Compound & System & Theory & Remark & Result \\
\hline
Ge dangling bond (backed by two Ge and one O) with added O near the interface of GeO2 on Ge(001) & 0.8 Å on the germanium side of interface no. 1 & hybrid DFT (HSE06) & one site in one model; the site was built around H, so may be tight; a lower structure may be missing; the passivant also bonds to other atoms; its depth differs with its charge; not checked against measurements & binding energy (positive if bound) relative to a free O atom (charge -1 before and after) 4.92 eV; binding energy (positive if bound) relative to a free O atom (Fermi level at mid-gap of Ge) 4.92 eV; binding energy (positive if bound) relative to a free O atom (Fermi level at the CBM of Ge) 4.92 eV \\
a C dangling bond (backed by three Si) with added O near the interface of SiO2 on the polar faces of 4H-SiC & 1.0 Å into the 4H-SiC from interface 2, the C face, (000-1), of 4H-SiC against SiO2 & DFT (r2SCAN) & one site in one model; the site was built around H, so may be tight; a lower structure may be missing; not checked against measurements & binding energy (positive if bound) relative to a free O atom (charge 0 before and after) 3.87 eV; binding energy (positive if bound) relative to a free O atom (Fermi level at the VBM of 4H-SiC) 4.22 eV; binding energy (positive if bound) relative to a free O atom (Fermi level at mid-gap of 4H-SiC) 3.87 eV \\
SiO2 on biaxially strained Si0.75Ge0.25(110) (in-plane lattice constant of Si) & Si dangling bond (backed by three Si, a centre of the Pb family) with added O near the interface, z = 0.8 Å into Si0.75Ge0.25, with z = 0 at interface 2 & DFT (r2SCAN) & one site in one model; the site was built around H, so may be tight; a lower structure may be missing; the passivant also bonds to other atoms; a nearby site is lower; a lower state of another sort isn't counted; not checked against measurements & binding energy (positive if bound) relative to a free O atom (charge -1 before and after) 5.51 eV \\
an N vacancy with added O near the interface of SiO2 on GaN(1-100) & 0.5 Å into the GaN from interface 1 & HISS & one site in one model; includes a wider rearrangement of the stack; not checked against measurements & binding energy (positive if bound) relative to a free O atom (charge +1 before and after) 7.38 eV \\